Computed values

gaseous SOF4⁺, doublet, cation of: thionyl tetrafluoride
functional: ωB97X-D3(BJ)
largest ∠F–S–O: 125 degrees

gaseous SOF4, name: thionyl tetrafluoride
functional: ωB97X-D3(BJ)
largest ∠F–S–O: 124 degrees